{"compound": "Ni6MnSb", "space_group": "P-6m2, no. 187", "method": "DFT-r2SCAN", "remark": "not the ground state; doubtful", "formation energy [eV/atom]": -0.11}
{"compound": "GaCuTi4N2", "space_group": "P-6m2, no. 187", "method": "BEEF-vdW", "remark": "doubtful: it includes the strain energy of another functional's geometry", "formation energy [eV/atom]": -1.00}
{"compound": "Pb8S2Te5Se", "space_group": "P2/m, no. 10", "method": "PET-OMAD-S (machine-learned potential)", "formation energy [eV/atom]": -0.42}
{"compound": "Al2TiSr2BaO9", "space_group": "P-3m1, no. 164", "method": "OFR2", "remark": "doubtful: it includes the strain energy of another functional's geometry", "formation energy [eV/atom]": -2.90}
{"compound": "NbF4", "space_group": "I4/mmm, no. 139", "method": "r2SCAN+D3(BJ)", "formation energy [eV/atom]": -3.16}
{"compound": "BiGaNi2Hf2", "space_group": "I-42d, no. 122", "method": "PET-OMat-S (machine-learned potential)", "formation energy [eV/atom]": -0.47}
{"compound": "PbGe2Se3", "space_group": "Cmcm, no. 63", "method": "r2SCAN+rVV10", "formation energy [eV/atom]": -0.18}
{"compound": "In4CuLiAs2S4", "space_group": "Pmn21, no. 31", "method": "DFT-PBEsol", "formation energy [eV/atom]": -0.52}